r2SCAN+rVV10 gives In_n (n = 6) on O-precovered Mo(110) (½ ML O in threefold hollows, 2×1 periodicity) (most stable of the structures adsorbed flat) a shortest In-In distance in the cluster of 3.06 angstrom, a minimum distance to surface O atoms of 2.38 angstrom, a Σq_Bader over the cluster atoms of 2.06 e, a net spin magnetization of the cluster by Hirshfeld partitioning of 0.0 μB and a binding energy of the cluster to the surface, relative to the free cluster in the same frozen geometry (positive if bound) of 11.00 eV.
DFT-PBEsol predicts that In_6/β-Mo₂N(001) (bare surface) (most stable three-dimensional or standing geometry) has a shortest In-In distance in the cluster of 2.86 angstrom, a minimum distance to surface N atoms of 2.47 angstrom, a Σq_Bader over the cluster atoms of 0.07 e, a net spin magnetization of the cluster by Hirshfeld partitioning of 0.0 μB and a binding energy of the cluster to the surface, relative to the free cluster in the same frozen geometry (positive if bound) of 10.74 eV.